Fe3Co4Ge2 in P-3m1, #164 was studied in DFT (r2SCAN), where its maximum on-site magnetic moment equals 3.06 Bohr magnetons, its saturation magnetisation μ_0M_s equals 1.62 T, its absolute spin polarisation at the Fermi level equals 41 % and its energy change from FM to the most stable non-FM ordering equals 103 meV per magnetic atom. Within r²SCAN+rVV10, Hg4Te2SeS in I-4, #82 is found to have a net magnetization of 0.0 Bohr magnetons per atom. Nb3Tc in P4/mmm, #123 was studied in DFT (r2SCAN), where its modulus of rigidity equals 85 GPa and its E-modulus equals 225 GPa. Within DFT (r2SCAN), Ag2HgSiSe4 in I-42m, #121 is found to have a formation enthalpy of -0.3 eV/atom. Within DFT (r2SCAN), Sc5Zr3N8 in R-3m is found to have a ρ of 5.45 g/cm³, a ΔE vs. competing phases of 3 meV per atom, an energy of cohesion of 6.85 eV/atom and a total DOS at the Fermi energy of 0.21 per eV per atom. Within DFT (r2SCAN), the (11-20) surface of BaRh6B4 in P6/mmm is found to have a surface energy σ of 1.5 J/m2. Within an optimally tuned hybrid (PBE-based), Cu2Ga2TeS3 in C2, #5 is found to have a tuned short-range exact-exchange admixture of 26.5 % and a quadratic spread of the Wannier function used to tune the functional of 0.83 Å². Sc2Nb3Si3 in Amm2, #38 was studied in r²SCAN+rVV10, where its net magnetization equals 0.0 Bohr magnetons per atom. Within DFT (r2SCAN), Al7CrTa16O48 in Fmmm, #69 is found to have a net magnetization of 0.0 Bohr magnetons per atom. Within DFT (r2SCAN), Ca3Ga3Si2 in Cmcm, #63 is found to have a net magnetization of 0.0 Bohr magnetons per atom. Cd2SeS in P3m1, #156 was studied in derived from a search for surface states (r²SCAN+rVV10) (remark: may differ on a face or cut of like energy), where its surface-to-bulk band gap ratio (semilocal DFT) equals 89 %. Within a search for surface states (r²SCAN+rVV10), Tl2HgSnTe4 in I-42m (remark: may differ on a face or cut of like energy; a narrow gap among heavy atoms, without spin-orbit coupling) is found to have a surface band gap (semilocal DFT) of 0.22 eV.